Calculated properties

Compound	Space group	Method	Remark	Result	experimental value
Ti2ReB3	Pnma	r2SCAN meta-GGA	-	shear modulus 220 GPa; elastic modulus 522 GPa	-
ordered Hf$_{0.5}$Zr$_{1.5}$Re$_{3}$Zn	P3m1, trigonal	the RPA on the volume (on r2SCAN's orbitals)	-	V$_{RPA}$ 16.80 Å³ per atom	-
Hf$_{3}$AlN$_{5}$	Pnma, orthorhombic	r2SCAN meta-GGA	-	formation energy -1.78 eV atom⁻¹	-
FeHg$_{2}$AgTe$_{4}$	I-42m, tetragonal	HSE06 hybrid DFT	-	calculated energy band gap 0.85 eV	-
Al$_{4}$CuMnTi$_{2}$	P4/mmm, tetragonal	DFT (PBEsol)	-	atomic volume 14.4 Å³ per atom	-
Fe2GaCrO6	Cm	r2SCAN meta-GGA	-	crystal density 5.09 g/cm3; ΔE vs. competing phases 32 meV/atom; cohesive energy per atom 5.21 eV atom⁻¹	-
Al$_{2}$LiPN$_{4}$	I-42m, tetragonal	r2SCAN meta-GGA	-	magnetization M 0.00 Bohr magnetons per atom	-
AlVO4-type AlPO4	P-1	r2SCAN meta-GGA	-	crystal density 3.30 g/cm3; ΔE vs. competing phases 39 meV/atom; cohesive energy per atom 5.88 eV atom⁻¹	AlPO4 (phase not stated): density 2.6 g/cm³ (298 K)
HfAsTe	Immm, orthorhombic	r2SCAN+rVV10	-	shear modulus 68 GPa; elastic modulus 165 GPa	-
KMn2H6	Fm-3m	r2SCAN meta-GGA	-	shear modulus 36 GPa; elastic modulus 88 GPa	-
Ta$_{7}$Ni$_{3}$O$_{19}$	P6$_{3}$/m, hexagonal	r2SCAN meta-GGA	the magnetic order is undecided	largest atomic magnetic moment 0.91 μB; magnetisation μ$_{0M}$ 0.10 T; energy change from FM to the most stable non-FM ordering 0.0 meV per magnetic atom	-
MoZr$_{2}$O$_{6}$	P2$_{1}$/c, monoclinic	r2SCAN meta-GGA	-	crystal density 5.58 g/cm3; cohesive energy per atom 6.88 eV atom⁻¹; electronic density of states at the Fermi level N(E$_{F}$) 0.074 per eV per atom	-
MgSi$_{2}$C$_{2}$O	R3m, rhombohedral	r2SCAN meta-GGA	-	calculated lowest direct bandgap 4.46 eV	-
ScC$_{3}$N$_{5}$	P-6, hexagonal	r2SCAN+rVV10	-	formation energy -0.32 eV atom⁻¹	-
HfK$_{2}$O$_{3}$	Pnma, orthorhombic	r2SCAN meta-GGA	-	magnetization M 0.00 Bohr magnetons per atom	-
ScMg3TiSb4	P21/m	r2SCAN+rVV10	-	atomic volume 24.4 Å³ per atom	-